An N atom (in C6H17HfN2; bonded to 2 C and Hf) of the adsorbed product of the step O-Hf(NEtMe)3* → O-HfH(NEtMe)2* + MeN=CHMe (earlier: Hf(NEtMe)4 binds at O-H and loses NEtMe as HNEtMe) on hydroxylated (-111) face of monoclinic-phase HfO2 bearing 2.3 terminal and 2.3 bridging OH groups per square nanometer (surface coverage 0.76 nm⁻²) was studied in PBEsol ΔSCF on r2SCAN+rVV10 geometries (remark: not checked against measurements; the product may have lower forms), where its N 1s binding energy shift vs. N bound to 2 C and Hf in gaseous TEMAH equals -0.25 eV. B2OsY (space group Pnma) (r2SCAN-relaxed structure, b < a < c) was studied in HSE06 hybrid DFT, where its ballistic-limit conductance per cross-sectional area, current crossing the (111) plane equals 0.170 ×10¹⁵ S/m². CH3C(O)OOH + Si(CH3)(OSiH3)3 → CH3COOH + Si(OCH3)(OSiH3)3 (in water) (undissociated solutes at 1 mol L⁻¹ in pure water, no explicit solvent molecules) was studied in PBE0-D3(BJ)/SMD//B3LYP-D4 (remark: checked against only a few measurements), where its ΔrG(25 °C) equals -316.7 kJ mol⁻¹. Within transition-state theory on rev-vdW-DF2//r2SCAN+rVV10, SiH3(NSi2H6) adsorbed on bare W(110) (1.13 nm² cell) (remark: this method missed its lab check on desorption) is found to have an Arrhenius activation energy of molecular desorption at 250 °C of 6.11 eV, a lg(k_des/s⁻¹), molecular desorption, T = 150 °C of -51.3, a lg(k_des/s⁻¹), molecular desorption, T = 250 °C of -37.3, a lg(k_des/s⁻¹), molecular desorption, T = 350 °C of -27.9 and a lg(k_des/s⁻¹), molecular desorption, T = 450 °C of -21.1. Sn substituting for Si at an undissociated 60° dislocation in Si (silicon) (space group Fd-3m) (Burgers vector 1/2⟨110⟩, line along ⟨110⟩, glide plane (111), core structure: glide set, with a 5/7 ring and its core atoms paired along the line, one defect per 15.4 Å of line) was studied in HSE06 on r2SCAN geometries (remark: not checked against measurements), where its ground-state charge of the core-segregated defect with EF at the middle of the band gap equals 0.00 e and its lowest-formation-energy charge state in the bulk crystal, EF at midgap equals 0.00 e. Within DD-RSH-CAM, Mg on the B site (MgB) in zinc-blende boron phosphide (space group F-43m) is found to have a nearest-neighbour Mg–P distance, charge state +1 of 2.26 Å, a Mg dopant offset from the lattice site at q = +1 of 0.16 Å, a nearest-neighbour Mg–P distance, charge state 0 of 2.25 Å, a Mg dopant offset from the lattice site at q = 0 of 0.06 Å, a nearest-neighbour Mg–P distance, charge state -1 of 2.23 Å and a Mg dopant offset from the lattice site at q = -1 of 0.02 Å. The etch step (*O)TiF3 + HF(g) → *OH + TiF4(g) (HF breaking the last Ti-O back bond; once the site has reacted with 2 HF; Ti in place of the reacting Si atom; the site also has a dative bond to *OH) on hydroxylated (101) face of α-cristobalite (SiO2) bearing 4.9 Q³ silanols per nm² (1.63 nm² supercell) was studied in HSE06-D3(BJ)//r2SCAN+rVV10 (remark: not checked against measurements; a better way to the gas may need less), where its E_des of the gaseous product equals 0.56 eV. Within DFT (PBEsol), the band of the bend of NH bonded to three Al (12 modes per cell) on NH2/H-terminated AlN(10-10) (one NH2 on each surface Al, one H on each surface N) (0.9 nm² supercell) is found to have an intensity-weighted mean harmonic frequency of 953 1/cm. Within HSE06 on r2SCAN+rVV10 geometries, B-doped zinc-blende AlN (8.33% of cations replaced) (fully relaxed Al44B4N48 supercell, one special quasi-random structure) (remark: this method missed its lab check) is found to have a theoretical energy gap (counting any defect levels) of 4.4 eV. Within r2SCAN+rVV10, MoO2Cl2 adsorbed on a full inhibitor layer of butyl(dimethylamino)dimethylsilane (bound by SiMe2(nBu)(NMe2) → SiC8H20N* + ½ H2; 2.0 per nm²), less one molecule per cell, on bare Mo(110) (1.54 nm² cell) (remark: not checked against measurements) is found to have an adsorption energy of the intact molecule, negative when bound of -5.10 eV. The reaction GaMe3 → GaMe2* + Me* (GaMe3 = trimethylgallium) on amorphous Al2O3 with 7.2 OH per nm² (1.11 nm² cell) was studied in rev-vdW-DF2//r2SCAN+rVV10 (remark: r2SCAN+rVV10 missed its lab check on barriers; includes a surface proton's move; one patch of a glass that a learned potential made; other bonds change too; the slab has a lower form), where its activation barrier relative to the adsorbed state equals 1.58 eV. Within r2SCAN+rVV10, the reaction O-H* + Ru(tmm)(CO)3 → O-Ru(CO)3(tmm·H)* (Ru(tmm)(CO)3 = tricarbonyl(trimethylenemethane)ruthenium) at a full inhibitor layer of (dimethylamino)trimethylsilane (bound by SiMe3(NMe2) + H* → SiC3H9* + C2H7N; 2.8 per nm²), less one molecule per cell, on OH-covered Cu2O(100) (5.6 bridging OH per nm²), a model for native Cu oxide (1.43 nm² surface unit cell) is found to have a q_Bader of the reacting O atom at the transition state of -1.13 e, a q_Bader of the reacting H atom at the transition state of 0.45 e, a q_Bader of the reacting Ru atom at the transition state of 1.02 e and a q_Bader of the reacting C atom at the transition state of -0.20 e.